DFT results

- In₂SbGaAlAs₅ in #8, +4.5% strain applied along the [001] axis: DFT (r2SCAN) lowest optical phonon at the zone centre (negative if imaginary) 42.42 cm⁻¹
- chalcopyrite CuInSe2 in I-42d, +2.4% biaxial strain in the (110) plane, other dimensions held: DFT (PBEsol) lowest optical phonon at the zone centre (negative if imaginary) 60.85 cm⁻¹